DFT results

At the TASK level, V_Ga near the interface of SiO2 on polar GaN surfaces (0.6 Å deep in GaN from interface 1, the Ga-polar (0001) face of GaN in contact with SiO2, coordinated by 3 N and 1 O) (remark: one site in one model; includes a wider rearrangement of the stack; the same calculation in HSE06 missed its lab check) shows a Fermi level position above the GaN VBM where the stable charge state changes between +1 and -2 of 2.20 eV.